Simulation summary

LDA run on Zr3CN2 (P-3m1), (10-10) surface, 11.3 Å film finished: vacuum work function = 3.76 eV
rev-vdW-DF2 run on tungsten nitride WN (P6_3mc, no. 186), (10-10) face, 10.1 Å thick layer finished: vacuum work function = 5.11 eV; vs lab value: WN (phase not stated): work function 5 eV (capacitor top electrode material)
PBE+D4 run on AuGa (Pnma), (001) surface, 16.1 Å film finished: vacuum work function = 4.10 eV
PBE run on GaInN2 (R-3m), (11-20) surface, 6.3 Å film finished: vacuum work function = 4.66 eV
PBEsol run on tantalum vanadium carbide TaVC2 (P4/mmm, no. 123), (110) face, 4.4 Å thick layer finished: vacuum work function = 3.51 eV
r2SCAN+rVV10 run on platinum arsenide PtAs (P6_3/mmc, no. 194), (11-20) face, 3.9 Å thick layer finished: vacuum work function = 4.50 eV
PBE run on titanium nitride TiN, (001) face, 8.4 Å thick layer finished: vacuum work function = 2.76 eV; vs lab value: TiN (Fm-3m): work function 3.75 eV
PBEsol run on ordered CdS0.5Se0.5 (P4/nmm, no. 129), (100) face, 6.0 Å thick layer finished: vacuum work function = 4.93 eV
PBE+D3(BJ) run on MoSTe (P6_3mc, no. 186), free-standing 2D crystal, 4-layer stack (remark: doubtful) finished: vacuum work function = 3.31 eV
PBE run on Cu5Al (P2/m), (001) surface, 19.0 Å film finished: vacuum work function = 4.89 eV
r2SCAN run on niobium tungsten chromium nitride Nb2WCrN2 (P4mm, no. 99), (110) face, 4.3 Å thick layer (remark: doubtful) finished: vacuum work function = 3.85 eV
optB86b-vdW run on ordered Ta0.5Nb0.5C (R-3m, no. 166), (11-20) face, 9.5 Å thick layer finished: vacuum work function = 4.15 eV